Calculated properties

r²SCAN+rVV10//rev-vdW-DF2 gives the reaction SiH3Cl* → SiH2Cl* + H* on Si-terminated CoSi2(111) precovered with 3.4 (EtCp) per nm² (slab cell with a surface area of 1.49 nm²) (remark: the same calculation in rev-vdW-DF2 missed its lab check on clean surfaces' barriers; the layer has a lower arrangement that the search missed; DFT didn't follow the whole path) an activation barrier from the adsorbed reactant of 1.21 eV and an energy of the transition state relative to the gas-phase reactant of 0.86 eV.

RPBE//rev-vdW-DF2 predicts that Si2Cl6* → SiCl2SiCl3* + Cl* on Si-terminated C54-TiSi2(111) with 5.1 I/nm² preadsorbed (slab cell with a surface area of 1.36 nm²) (remark: the layer rearranges into a higher form than its reference, and a lower one may exist; only an estimate, as no saddle converged; the reactant is unbound in this method, so this means little) has an activation barrier from the adsorbed reactant of 3.57 eV.

r²SCAN+rVV10//rev-vdW-DF2 gives the surface reaction cyclo[CH2CH2CH2CH2CHCH](ads) → cyclo[CH2CH2CH2CHCHCH](ads) + H(ads) on Ti5Si3(0001) with mixed Si/Ti termination (remark: the same calculation in rev-vdW-DF2 missed its lab check; run without spin, with rev-vdW-DF2's change with spin added; the program warned about an electronic state) an activation barrier from the adsorbed reactant of 0.64 eV and an energy of the transition state relative to the gas-phase reactant of -1.34 eV.

optB88-vdW//rev-vdW-DF2 predicts that the reaction Al(dmap)(CH3)* → Al(dmap)* + CH3* on Al/Cu-terminated θ-CuAl2(101) (dmap: 1-dimethylamino-2-propoxide) (remark: the same calculation in rev-vdW-DF2 missed its lab check) has an activation barrier from the adsorbed reactant of 1.02 eV.

r²SCAN+rVV10//rev-vdW-DF2 predicts that the cleavage of adsorbed N2H4 into 2 surface-bound NH2 fragments on the (111) surface of iridium already carrying 1.9 acetylacetonate groups per square nanometer (1.61 nm² cell, acac: acetylacetonate) (remark: the same calculation in rev-vdW-DF2 missed its lab check on clean surfaces' barriers) has an activation barrier from the adsorbed reactant of 0.26 eV and a reverse activation barrier from the separately adsorbed products of 1.33 eV.

optB88-vdW//rev-vdW-DF2 predicts that the reaction AlH3(N(CH3)3)* → AlH3* + N(CH3)3* on Al-terminated Al3Ti(110) precovered with 15.0 F per nm² (slab cell with a surface area of 1.4 nm²) (remark: the same calculation in rev-vdW-DF2 missed its lab check on clean surfaces' barriers; the surface itself rearranges; the layer rearranges into a lower form than its reference; an adsorbed state may be short-lived; it may split as it lands; counts from the reactant's rearranged layer; may include a further rebuilding of the surface) has an activation barrier from the adsorbed reactant of 1.39 eV.

r²SCAN+rVV10//rev-vdW-DF2 gives the dissociation of adsorbed NbBr5 into adsorbed NbBr4 and Br on the I-covered, Si-terminated NbSi2(10-12) surface (5.2 I nm⁻²) (slab cell with a surface area of 1.53 nm²) (remark: the same calculation in rev-vdW-DF2 missed its lab check on clean surfaces' barriers; an adsorbed state may be short-lived; the saddle has no imaginary mode on a rigid slab; the surface itself rearranges; the layer rearranges into a higher form than its reference, and a lower one may exist) an activation barrier from the adsorbed reactant of 1.30 eV.

RPBE//rev-vdW-DF2 predicts that the elementary reaction cyclo[CH(SiI2)CHCHCHCH]_ads → cyclo[CH(SiI)CHCHCHCH]_ads + I_ads over Ni/Si-terminated NiSi(010) (axis setting b < a < c) (remark: a bond is so stretched that an adsorbate may be little more than its pieces) has an activation barrier from the adsorbed reactant of 0.07 eV.

RPBE//rev-vdW-DF2 gives the reaction TiCpCl3* → TiCpCl2* + Cl* on Al-terminated γ-TiAl(110) precovered with 5.8 C2H5 per nm² (1.37 nm² cell) (remark: the surface itself rearranges; the layer rearranges into a higher form than its reference, and a lower one may exist; may include a further rebuilding of the surface; a lower path, on which other bonds change too, may exist; the reactant is unbound in this method, so this means little) an activation barrier from the adsorbed reactant of 2.15 eV.

r²SCAN+rVV10//rev-vdW-DF2 predicts that the reaction Hf(NH2)F2* → Hf(NH2)F* + F* on Hf/N-terminated HfN(100) (remark: the same calculation in rev-vdW-DF2 missed its lab check) has an activation barrier from the adsorbed reactant of 0.94 eV.

r²SCAN+rVV10//rev-vdW-DF2 gives the reaction Ni(EtCp)* → Ni* + (EtCp)* on Al-terminated Ni2Al3(10-11) (remark: the same calculation in rev-vdW-DF2 missed its lab check; the surface itself rearranges; DFT didn't follow the whole path) an activation barrier from the adsorbed reactant of 2.17 eV.

r²SCAN+rVV10//rev-vdW-DF2 gives the dissociation of adsorbed CH3C(CH)C(CH2)CH3 into adsorbed CH3C(CH)C(CH)CH3 and H on the Al/Ru-terminated RuAl(110) surface (remark: the same calculation in rev-vdW-DF2 missed its lab check; the slab's lower magnetic state isn't used) an activation barrier from the adsorbed reactant of 0.42 eV.

optB88-vdW//rev-vdW-DF2 predicts that the reaction H2* → 2 H* on Ru(10-15) precovered with 1.2 cymene per nm² (1.69 nm² cell, cymene: p-cymene) (remark: the same calculation in rev-vdW-DF2 missed its lab check on clean surfaces' barriers; an adsorbed state may be short-lived; it may split as it lands) has an activation barrier from the adsorbed reactant of 0.01 eV.

RPBE//rev-vdW-DF2 predicts that cleavage of Si2H6* to 2 SiH3* on Si-terminated tetragonal WSi2(112) at 12.9 nm⁻² O precoverage (slab cell with a surface area of 1.24 nm²) (remark: the surface itself rearranges; may include a further rebuilding of the surface; only an estimate, as no saddle converged; the reactant is unbound in this method, so this means little) has an activation barrier from the adsorbed reactant of 2.98 eV.

optB88-vdW//rev-vdW-DF2 gives the reaction SiH3CH3* → SiH2CH3* + H* on Si-terminated MnP-type RhSi(011) (axes b < a < c) precovered with 4.4 PF3 per nm² (slab cell with a surface area of 1.58 nm²) (remark: the same calculation in rev-vdW-DF2 missed its lab check on clean surfaces' barriers) an activation barrier from the adsorbed reactant of 0.24 eV and a reverse activation barrier from the separately adsorbed products of 0.56 eV.

optB88-vdW//rev-vdW-DF2 gives the reaction Mo(PhEt)2* → Mo(cyclo[C(CHCH3)CHCHCHCHCH])(PhEt)* + H* on Mo(321) precovered with 5.4 CO per nm² (1.67 nm² cell, PhEt: ethylbenzene) (remark: the same calculation in rev-vdW-DF2 missed its lab check on clean surfaces' barriers; an adsorbate's ring lies on the surface, and has nearly left its metal; the barrier may be too low, as DFT didn't follow the whole path) an activation barrier from the adsorbed reactant of 0.82 eV.

RPBE//rev-vdW-DF2 gives PH2* → PH* + H* on Al/Cu-terminated η2-CuAl(001) (axes b < c < a) an activation barrier from the adsorbed reactant of 1.02 eV.

RPBE//rev-vdW-DF2 gives CoH(PF3)4* → CoH(PF3)3* + PF3* on I-precovered (3.8 nm⁻²) Co/Si-terminated CoSi(100) (slab cell with a surface area of 1.56 nm²) (remark: the search may have missed a lower arrangement of the layer; the reactant is unbound in this method, so this means little) an activation barrier from the adsorbed reactant of 2.60 eV.

rev-vdW-DF2 predicts that the reaction Ni(CH3C(O)CHC(CH2)O)(acac)* → Ni(acac)* + CH3C(O)CHC(CH2)O* on Al-terminated NiAl(100) (acac: acetylacetonate) (remark: this method missed its lab check; the barrier may be far too high, as the path may not begin at the reactant's lowest pose) has an activation barrier from the adsorbed reactant of 0.77 eV.

RPBE//rev-vdW-DF2 predicts that the reaction ScCp3* → ScCp2* + (Cp)* on Al/Sc-terminated Al3Sc(111) precovered with 6.9 CH3 per nm² (2.03 nm² cell) (remark: the surface itself rearranges; the layer rearranges into a higher form than its reference, and a lower one may exist; only an estimate, as no saddle converged; the reactant is unbound in this method, so this means little) has an activation barrier from the adsorbed reactant of 1.43 eV.

r²SCAN+rVV10//rev-vdW-DF2 predicts that SiHCl3* → SiCl3* + H* on Br-precovered, Si-terminated tetragonal MoSi2(112) (6.5 Br/nm²) (slab cell with a surface area of 1.24 nm²) (remark: the same calculation in rev-vdW-DF2 missed its lab check on clean surfaces' barriers; the surface itself rearranges; the layer rearranges into a lower form than its reference; the layer has a lower arrangement that the search missed; counts from the reactant's rearranged layer; the top may be too high, as its layer is in a higher form than the reactant's) has an activation barrier from the adsorbed reactant of 1.50 eV.

r²SCAN+rVV10//rev-vdW-DF2 gives the reaction O2* → 2 O* on Rh(111) precovered with 1.3 hfac per nm² (1.57 nm² cell, hfac: hexafluoroacetylacetonate) (remark: the same calculation in rev-vdW-DF2 missed its lab check on clean surfaces' barriers; the slab's lower magnetic state isn't used) an activation barrier from the adsorbed reactant of 0.21 eV and a reverse activation barrier from the separately adsorbed products of 3.01 eV.

r²SCAN+rVV10//rev-vdW-DF2 gives the surface reaction CpAl(CH3CH(CH2)CH3)2(ads) → CpAl(CH3CH(CH2)CH3)(ads) + CH3CH(CH2)CH3(ads) on Al/Rh-terminated RhAl(110) (remark: the same calculation in rev-vdW-DF2 missed its lab check; an adsorbate's ring lies on the surface, and has nearly left its metal) an activation barrier from the adsorbed reactant of 0.34 eV.

optB88-vdW//rev-vdW-DF2 gives the reaction Si3H8* → SiH3SiH2* + SiH3* on Si-terminated IrSi(011) (axes b < a < c) precovered with 5.1 F per nm² (slab cell with a surface area of 1.57 nm²) (remark: the same calculation in rev-vdW-DF2 missed its lab check on clean surfaces' barriers; an adsorbed state may be short-lived; it may split as it lands; the surface itself rearranges; only an estimate, as no saddle converged; further bonds break past the saddle) an activation barrier from the adsorbed reactant of 0.50 eV.

r²SCAN+rVV10//rev-vdW-DF2 gives the reaction NiCp(NO)* → Ni(NO)* + (Cp)* on Ni-terminated δ-Ni2Si(100) (axes b < a < c) precovered with 4.8 I per nm² (slab cell with a surface area of 1.05 nm²) (remark: the same calculation in rev-vdW-DF2 missed its lab check on clean surfaces' barriers; the saddle has no imaginary mode on a rigid slab) an activation barrier from the adsorbed reactant of 1.00 eV and an energy of the transition state relative to the gas-phase reactant of -0.79 eV.

r²SCAN+rVV10//rev-vdW-DF2 gives Ta(NH2)I5* → TaI5* + NH2* on TaN(10-11) (ε phase, N-term.) (remark: the same calculation in rev-vdW-DF2 missed its lab check; the path may rise further; only an estimate, as no saddle converged; a reactant or product has no intact minimum) an activation barrier from the adsorbed reactant of 0.24 eV.

r²SCAN+rVV10//rev-vdW-DF2 predicts that the reaction SiCH3* → CH3* + Si* on Sc/Si-terminated ScSi(010) (axes c < a < b) (remark: the same calculation in rev-vdW-DF2 missed its lab check) has an activation barrier from the adsorbed reactant of 0.60 eV.

optB88-vdW//rev-vdW-DF2 predicts that AlHBr2* dissociation to AlBr2* + H* on the (110) face of Al-terminated D0₂₃ (ZrAl3-type) ZrAl3 (remark: the same calculation in rev-vdW-DF2 missed its lab check) has an activation barrier from the adsorbed reactant of 0.32 eV and an energy of the transition state relative to the gas-phase reactant of -1.96 eV.

rev-vdW-DF2 predicts that *Ni(CH2CHCH2) → *Ni + *CH2CHCH2 on Ni(111) (remark: this method missed its lab check) has an activation barrier from the adsorbed reactant of 0.42 eV.

optB88-vdW//rev-vdW-DF2 predicts that H elimination from adsorbed Pt(CH3)2(CO)2 to adsorbed Pt(CH2)(CH3)(CO)2 on Si-terminated PtSi(011) (lattice axes b < a < c) carrying 17.7 Pt/nm² (slab cell with a surface area of 1.58 nm²) (remark: the same calculation in rev-vdW-DF2 missed its lab check on clean surfaces' barriers; an adsorbed state may be short-lived; it may split as it lands; the surface itself rearranges; only an estimate, as no saddle converged) has an activation barrier from the adsorbed reactant of 0.68 eV.